r2SCAN shifted to the HSE06 gap predicts that monoclinic Li2PbO6H6 in P2_1/c has a direct optical absorption onset E_onset at 1 μm⁻¹ of 4.52 eV, a theoretical absorption onset relative to the band gap of 0.33 eV, a direct optical absorption onset E_onset at 10 μm⁻¹ of 4.91 eV, a direct contribution to the absorption coefficient at 589 nm of 0.00 per μm and a maximum theoretical PV efficiency for a 0.5-micrometer-thick absorber (direct absorption only) of 0.0 %.

r2SCAN+rVV10 shifted to the HSE06 gap predicts that triclinic C16H15N3O in P-1 has a direct optical absorption onset E_onset at 1 μm⁻¹ of 3.54 eV, a theoretical absorption onset relative to the band gap of 0.05 eV, a direct optical absorption onset E_onset at 10 μm⁻¹ of 4.83 eV, a direct contribution to the absorption coefficient at 589 nm of 0.00 per μm and a maximum theoretical PV efficiency for a 0.5-micrometer-thick absorber (direct absorption only) of 1.0 %.

r2SCAN shifted to the HSE06 gap gives tetragonal ZnCuTl2F6 in I4/mmm a direct optical absorption onset E_onset at 1 μm⁻¹ of 3.63 eV, a theoretical absorption onset relative to the band gap of 0.00 eV, a direct optical absorption onset E_onset at 10 μm⁻¹ of 4.70 eV, a direct contribution to the absorption coefficient at 589 nm of 0.00 per μm and a maximum theoretical PV efficiency for a 0.5-micrometer-thick absorber (direct absorption only) of 0.7 %.

r2SCAN shifted to the HSE06 gap gives rhombohedral ordered Na0.25Li0.75NO3 in R32 a direct optical absorption onset E_onset at 1 μm⁻¹ of 5.59 eV, a theoretical absorption onset relative to the band gap of 0.67 eV, a direct optical absorption onset E_onset at 10 μm⁻¹ of 6.31 eV, a direct contribution to the absorption coefficient at 589 nm of 0.00 per μm and a maximum theoretical PV efficiency for a 0.5-micrometer-thick absorber (direct absorption only) of 0.0 %.